DFT results

Y2MnFeCl2 (space group P3m1) by r2SCAN+rVV10 -> enthalpy of formation -1.2 eV/atom